Simulation summary

ordered Ba$_2$InAl$_{0.5}$Ga$_{0.5}$O$_5$ (Imm2, no. 44) | SevenNet-0 (machine-learned potential) | mean atomic volume 16.1 Å^3/atom
LaRhGe$_3$ (I4mm, no. 107) | HSE | lowest ω$_{opt}$(Γ) (< 0 if imaginary) 105.2 cm-1